First-principles data

The (110) surface of B2 YAu in Pm-3m was studied in r2SCAN meta-GGA, where its work function Φ equals 3.34 eV.
The (31-1) surface of Sr2NbMoO6 in C2/m was studied in r2SCAN+rVV10, where its work function Φ equals 3.20 eV.